DFT results

[rVV10] HRhS2 in #31, -1% biaxial strain in the (010) plane: average volume per atom = 16.2 Å^3/atom
[r²SCAN50+SOC] AlSb3Nb4O16 in #1 (remark: doubtful: the cell isn't fully relaxed): average volume per atom = 14.0 Å^3/atom
[HSE] Au4V3Nb5 in #1: average volume per atom = 16.6 Å^3/atom
[r²SCAN+D4] RbClF2 in #166: average volume per atom = 25.5 Å^3/atom